Computed values

Q: What does DFT (r2SCAN) give for cubic antiperovskite Ba$_3$SnN?
A: The E$_f$ is -0.68 eV/atom.

Q: What does DFT (r2SCAN) give for lithium gallium telluride (R$\bar{3}$m)?
A: The E$_f$ is -0.52 eV/atom.